According to DFT (r2SCAN), Ag3TeF7 (Cmc21) has a distance to the next valence band of 0.00 eV. According to r2SCAN+rVV10, C2H6O2S (Cmcm) has a distance to the next valence band of 0.29 eV. According to r2SCAN+rVV10, C5H6BrNO4S (P21/c) has a distance to the next valence band of 0.00 eV. At the r2SCAN+rVV10 level, N2H3I3 (P21/m) shows a distance to the next valence band of 0.64 eV.